First-principles data

Within r²SCAN, monoclinic BaBi2Ga2O7 (C2, No. 5) (at 600 K) is found to have a lattice contribution to the thermal conductivity parallel to a of 0.99 W/(m·K), a lattice thermal conductivity κ_l in the b direction of 0.88 W/(m·K) and a κ_L,c of 0.77 W/(m·K).

Within r²SCAN, RbNa3Li12Si4O16 (I4/m) is found to have an averaged Rb self-IFC of 59 N/m, an averaged Na self-IFC of 47 N/m, an averaged Li self-IFC of 85 N/m, an averaged Si self-IFC of 751 N/m and an averaged O self-IFC of 268 N/m.

Within r²SCAN+rVV10 and r²SCAN, tetragonal MgGeSb2 (I-42d, No. 122) is found to have a frequency of the strongest IR mode of 263 cm^-1, a maximum IR mode intensity of 358 km/mol, a ΣI_IR of 597 km/mol and a highest polar LO phonon frequency of 275 cm^-1.

CaCu5-type SrPt5 was studied in r²SCAN, where its highest phonon energy ħω_max equals 29 meV.